Compound  Symmetry  Functional  r2SCAN k-linear spin-splitting coefficient at the CBM [eV Å]  Rashba contribution to the spin texture at the conduction band edge (r2SCAN) [%]  Valley splitting at the valence band maximum (r2SCAN) [meV]
In3As2P  P3m1, trigonal  r²SCAN with spin-orbit coupling  0.01  0.00  0.000